First-principles data

substrate-free ZrO$_{2}$ film with a thickness of 8 cation layers, cut parallel to the (011) plane of the polar Pca21 crystal, polar direction c, surface excess of 3 O per 38 Å² on each side, as peroxo species by r²SCAN+rVV10 (remark: not checked against measurements) => bulk-referenced out-of-plane strain between cation planes 1 and 2 (labeled from the face with positive bound polarization charge) -11.3 %, bulk-referenced out-of-plane strain between cation planes 2 and 3 (labeled from the face with positive bound polarization charge) 7.5 %, bulk-referenced out-of-plane strain between cation planes 3 and 4 (labeled from the face with positive bound polarization charge) -3.2 %, bulk-referenced out-of-plane strain between cation planes 4 and 5 (labeled from the face with positive bound polarization charge) 3.7 %, bulk-referenced out-of-plane strain between cation planes 5 and 6 (labeled from the face with positive bound polarization charge) -2.0 %